First-principles data

At the HSE06+D3(BJ) level, an O dangling bond (backed by one Al and one H) near the interface of amorphous Al2O3 on monolayer WSe2 (0.9 Å into the amorphous Al2O3 from interface 2, total charge 0, reaction: O-H + H′2 → O-H′ + HH′) (remark: one path at one site in one model; an end point may not be fully relaxed; more than one step, with one saddle converged; not checked against measurements) shows an energy of the transition state relative to the neutral passivated site alone and H2 in the gas of 1.97 eV.